Simulation summary

- ordered SrHf0.5Ti0.5O3 in P4mm, #99: DFT (PBEsol) C44 83.24 GPa, frequency of the highest optical mode at Γ in the computed cell 823.9 cm⁻¹
- ordered Ge1.5Sn1.5N4 in Pm, #6: PET-OMat-S (machine-learned potential) frequency of the highest optical mode at Γ in the computed cell 826.7 cm⁻¹